{"compound": "amorphous SiO2 (1.4 free OH per nm²)", "system": "ligand transfer O* + Hhfac → O-H* + hfac*, which hands hfac to a top Si atom (originally bonded to 4 O), 1.45 nm² cell", "method": "ωB97M-V//r2SCAN+rVV10", "remark": "not checked against measurements; another Si also takes a fifth neighbour, which the equation doesn't show; one patch of a glass that a learned potential made; the site is in a strained three-membered ring; the surface is metastable, as it has a lower form", "reaction energy for the most stable surface form found, from separated reactants to product [eV]": -1.64}
{"compound": "monolayer MoS2, with one top S in 16 missing", "system": "reaction AlMe3 → AlMe2* + Me* (dissociative adsorption), 1.40 nm² cell", "method": "rev-vdW-DF2//r2SCAN+rVV10", "remark": "not checked against measurements; the path was followed in a higher electronic state", "overall reaction energy, from the separated reactants to the product [eV]": 0.79}